Simulation summary

crystal & space group & case & functional & remark & result \\
\hline
AgSbSSe & R3m & constrained to the AgAuSSe lattice & r²SCAN & - & near-Fermi-level density of states (DOS, window half-width ≈ 0.2 eV) 0.393 states/eV per atom; mean Fermi velocity ⟨v$_{F}$⟩ 3.717 10⁵ m/s \\
CoPt2RuSi4 & Pm & at 6 GPa & DFT-LDA & - & near-Fermi-level density of states (DOS, window half-width ≈ 0.2 eV) 0.302 states/eV per atom; max. atomic spin moment m$_{s}$ 0.002 μ_B \\
MoW & Cmme & under biaxial strain of +2% in the (100) plane & GGA-PBEsol & - & near-Fermi-level density of states (DOS, window half-width ≈ 0.2 eV) 0.547 states/eV per atom; mean Fermi velocity ⟨v$_{F}$⟩ 7.212 10⁵ m/s; average in-plane normal stress (+ tensile, − compressive) 10.49 GPa \\
SnVSe$_{4}$ & P3m1 & - & GGA-PBE & - & near-Fermi-level density of states (DOS, window half-width ≈ 0.2 eV) 0.437 states/eV per atom; spin polarization near the Fermi level 69.07 %; max. atomic spin moment m$_{s}$ 1.678 μ_B \\
indium(III) telluride (In$_{2}$Te$_{3}$) & - & ultrathin sheet, strained +2.25% along both in-plane axes & r2SCAN+D3(BJ) & doubtful & near-Fermi-level density of states (DOS, window half-width ≈ 0.2 eV) 0.267 states/eV per atom \\
BiCd$_{2}$Br & R$\bar{3}$m & under an applied pressure of 2 GPa & r²SCAN & - & near-Fermi-level density of states (DOS, window half-width ≈ 0.2 eV) 0.266 states/eV per atom; mean Fermi velocity ⟨v$_{F}$⟩ 7.663 10⁵ m/s \\
CoPtMo$_{2}$ & P3m1 & - & r²SCAN & - & near-Fermi-level density of states (DOS, window half-width ≈ 0.2 eV) 0.849 states/eV per atom; mean Fermi velocity ⟨v$_{F}$⟩ 3.843 10⁵ m/s; spin polarization near the Fermi level -1.81 %; max. atomic spin moment m$_{s}$ 1.732 μ_B \\
Ba2TiTaO6 & P4/mmm & -1% biaxial strain in the (110) plane & r²SCAN & - & near-Fermi-level density of states (DOS, window half-width ≈ 0.2 eV) 0.223 states/eV per atom \\
TiWSi4 & Amm2 & +2% uniaxial strain along [100] & vdW-DF-C09 & - & near-Fermi-level density of states (DOS, window half-width ≈ 0.2 eV) 0.506 states/eV per atom \\
ZnPtMg$_{2}$ & P4/mmm & - & GGA-PBE & - & near-Fermi-level density of states (DOS, window half-width ≈ 0.2 eV) 0.285 states/eV per atom \\
AlInZr$_{4}$C$_{2}$ & P$\bar{6}$m2 & - & PW91 & - & near-Fermi-level density of states (DOS, window half-width ≈ 0.2 eV) 0.320 states/eV per atom \\
TaGa & Cmmm & uniaxial strain ε = +1.5% along [010] & rSCAN & - & near-Fermi-level density of states (DOS, window half-width ≈ 0.2 eV) 0.388 states/eV per atom; mean Fermi velocity ⟨v$_{F}$⟩ 5.836 10⁵ m/s; strain energy E$_{s}$ 1.832 meV per atom; tension-positive uniaxial stress 2.288 GPa \\
ZrRu3C & Pm-3m & at 2 GPa & GGA-PBE & - & near-Fermi-level density of states (DOS, window half-width ≈ 0.2 eV) 0.290 states/eV per atom \\
rock-salt lanthanum bismuthide & - & constrained to the LaSb lattice & r2SCAN+rVV10 & - & near-Fermi-level density of states (DOS, window half-width ≈ 0.2 eV) 0.105 states/eV per atom \\
Ag$_{2}$FBr & Amm2 & under an applied pressure of 8 GPa & AM05 & - & near-Fermi-level density of states (DOS, window half-width ≈ 0.2 eV) 0.047 states/eV per atom \\
TiZrN$_{2}$ & P$\bar{6}$m2 & under biaxial strain of -0.75% in the (0001) plane & GGA-PBE & - & near-Fermi-level density of states (DOS, window half-width ≈ 0.2 eV) 0.283 states/eV per atom \\
Ni$_{5}$Pt & P2/m & uniaxial strain ε = +0.75% along [010] & optB88-vdW & - & near-Fermi-level density of states (DOS, window half-width ≈ 0.2 eV) 1.681 states/eV per atom; spin polarization near the Fermi level -74.89 %; max. atomic spin moment m$_{s}$ 0.697 μ_B \\
SnCdCu$_{2}$O$_{4}$ & I4mm & under an applied pressure of 5 GPa & r2SCAN+D3(BJ) & - & near-Fermi-level density of states (DOS, window half-width ≈ 0.2 eV) 0.382 states/eV per atom \\
ZrHf$_{2}$Se$_{3}$Te$_{3}$ & P3m1 & under biaxial strain of +1% in the (0001) plane, other dimensions fixed & r2SCAN+rVV10 & - & near-Fermi-level density of states (DOS, window half-width ≈ 0.2 eV) 0.125 states/eV per atom \\
Ga$_{3}$InN$_{3}$As & P3m1 & - & GGA-PBEsol & - & near-Fermi-level density of states (DOS, window half-width ≈ 0.2 eV) 0.118 states/eV per atom \\
TeMoO$_{6}$ & Pmm2 & - & r²SCAN & doubtful & near-Fermi-level density of states (DOS, window half-width ≈ 0.2 eV) 0.062 states/eV per atom \\
NbTeSe & - & ultrathin sheet & GGA-PBE & - & near-Fermi-level density of states (DOS, window half-width ≈ 0.2 eV) 0.676 states/eV per atom \\
Fe$_{3}$Mn & P4/mmm & under biaxial strain of -2% in the (110) plane & RPBE & - & near-Fermi-level density of states (DOS, window half-width ≈ 0.2 eV) 1.082 states/eV per atom; mean Fermi velocity ⟨v$_{F}$⟩ 2.717 10⁵ m/s; spin polarization near the Fermi level 47.51 %; max. atomic spin moment m$_{s}$ 2.184 μ_B; strain energy E$_{s}$ 6.183 meV per atom; average in-plane normal stress (+ tensile, − compressive) -4.412 GPa \\
Hf$_{5}$O$_{4}$N & R$\bar{3}$m & - & revTPSS & - & near-Fermi-level density of states (DOS, window half-width ≈ 0.2 eV) 0.366 states/eV per atom \\
WLuAs$_{3}$ & R$\bar{3}$c & under an applied pressure of 4 GPa & GGA-PBEsol & - & near-Fermi-level density of states (DOS, window half-width ≈ 0.2 eV) 0.638 states/eV per atom \\
Al$_{2}$Zr$_{4}$CN & P$\bar{3}$m1 & under biaxial strain of +2.4% in the (0001) plane & optB88-vdW & - & near-Fermi-level density of states (DOS, window half-width ≈ 0.2 eV) 0.314 states/eV per atom \\
BiZr$_{3}$N & Cmcm & - & GGA-PBE & - & near-Fermi-level density of states (DOS, window half-width ≈ 0.2 eV) 0.648 states/eV per atom \\
MoSi2-type Au$_{2}$Al & I4/mmm & - & GGA-PBE & - & near-Fermi-level density of states (DOS, window half-width ≈ 0.2 eV) 0.239 states/eV per atom; mean Fermi velocity ⟨v$_{F}$⟩ 11.63 10⁵ m/s \\
CdCu & Pm$\bar{3}$m & - & DFT-LDA & - & near-Fermi-level density of states (DOS, window half-width ≈ 0.2 eV) 0.245 states/eV per atom \\
GaIrLi$_{2}$ & F$\bar{4}$3m & - & rSCAN & - & near-Fermi-level density of states (DOS, window half-width ≈ 0.2 eV) 0.276 states/eV per atom; mean Fermi velocity ⟨v$_{F}$⟩ 8.691 10⁵ m/s \\
MoSiC$_{2}$ & R3m & under biaxial strain of +2.4% in the (10$\bar{1}$0) plane, other dimensions fixed & GGA-PBE & - & near-Fermi-level density of states (DOS, window half-width ≈ 0.2 eV) 0.409 states/eV per atom; mean Fermi velocity ⟨v$_{F}$⟩ 2.907 10⁵ m/s; strain energy E$_{s}$ 19.98 meV per atom; average in-plane normal stress (+ tensile, − compressive) 10.87 GPa \\
Ni$_{2}$PtFe & Pmmm & under biaxial strain of +2.4% in the (001) plane & DFT-LDA & - & near-Fermi-level density of states (DOS, window half-width ≈ 0.2 eV) 1.285 states/eV per atom; mean Fermi velocity ⟨v$_{F}$⟩ 2.385 10⁵ m/s; spin polarization near the Fermi level -49.92 %; max. atomic spin moment m$_{s}$ 2.694 μ_B; strain energy E$_{s}$ 15.34 meV per atom; average in-plane normal stress (+ tensile, − compressive) 8.581 GPa \\